{"compound": "amorphous InGaZnO4 (a-InGaZnO4)", "system": "O atom (bonded to 1 In, 2 Ga and 1 Zn; 2.87 Å from the defect) at an O vacancy (charge 0; the missing O was bonded to 1 Ga and 3 Zn; nearest metals Ga at 1.5 Å, Zn at 1.5 Å, Zn at 2.6 Å, Zn at 2.7 Å and Ga at 3.6 Å)", "method": "r²SCAN", "remark": "such values missed their lab check; a learned potential made the glass", "C_Q (e²qQ/h) of ¹⁷O [MHz]": 3.68, "EFG tensor asymmetry": 0.29}